Computed values

At the MEAM (force field) level, Co3Fe2Mn5 [P4/mmm, no. 123] (under biaxial strain of -1% in the (100) plane) shows a ΔE vs. the undeformed cell of 0.512 meV atom⁻¹ and an average of the two in-plane principal stresses (tension taken as positive) of -0.654 GPa.

At the PET-OMAD-S (machine-learned potential) level, In2Al4As3P3 [P3m1] (-0.75% biaxial strain in the (0001) plane) shows a ΔE vs. the undeformed cell of 1.190 meV atom⁻¹ and an average of the two in-plane principal stresses (tension taken as positive) of -1.102 GPa.

According to PBEsol, AgC2N3 [Pnma, no. 62] (under biaxial strain of +1.2% in the (100) plane) has a ΔE vs. the undeformed cell of -0.068 meV atom⁻¹ and an average of the two in-plane principal stresses (tension taken as positive) of 0.136 GPa.

At the PBEsol level, TlGaFe6 [P4/mmm, no. 123] (under biaxial strain of -1.5% in the (001) plane) shows a ΔE vs. the undeformed cell of 2.849 meV atom⁻¹ and an average of the two in-plane principal stresses (tension taken as positive) of -2.472 GPa.

According to optPBE-vdW, Sn2PbSe3 [Immm, no. 71] (under biaxial strain of +1.5% in the (001) plane) has a ΔE vs. the undeformed cell of 3.170 meV atom⁻¹ and an average of the two in-plane principal stresses (tension taken as positive) of 1.191 GPa.

According to r2SCAN+rVV10, AlNi2Hf2As [I-42d, no. 122] (+2% uniaxial strain parallel to [001]) has a ΔE vs. the undeformed cell of 4.217 meV atom⁻¹ and a σ (uniaxial, tension positive) of 4.025 GPa.

According to EAM (force field), CuNi2Pd4Co [P4mm, no. 99] (under biaxial strain of +1% in the (001) plane) has a ΔE vs. the undeformed cell of 0.849 meV atom⁻¹ and an average of the two in-plane principal stresses (tension taken as positive) of 1.002 GPa.

According to PET-OMAD-S (machine-learned potential), AlGaY2N4 [C2/m, no. 12] (+1% uniaxial strain parallel to [010]) has a ΔE vs. the undeformed cell of 0.461 meV atom⁻¹ and a σ (uniaxial, tension positive) of 1.299 GPa.

At the PET-OMat-S (machine-learned potential) level, Ag2HgSnSTe3 [Cm] (-1.6% biaxial strain in the (010) plane) shows a ΔE vs. the undeformed cell of 2.913 meV atom⁻¹ and an average of the two in-plane principal stresses (tension taken as positive) of -0.903 GPa.

At the HSE06 level, Ir2ScHf [P42/mmc, no. 131] (+2.4% uniaxial strain parallel to [100]) (remark: doubtful) shows a ΔE vs. the undeformed cell of -13.35 meV atom⁻¹.

According to r2SCAN, monoclinic In2Ge2O7 (under biaxial strain of -1.2% in the (100) plane) has a ΔE vs. the undeformed cell of 2.494 meV atom⁻¹ and an average of the two in-plane principal stresses (tension taken as positive) of -2.322 GPa.

According to PET-OMat-S (machine-learned potential), TiSiO4 [Pmmm, no. 47] (under biaxial strain of -3% in the (001) plane) has a ΔE vs. the undeformed cell of 37.48 meV atom⁻¹ and an average of the two in-plane principal stresses (tension taken as positive) of -22.49 GPa.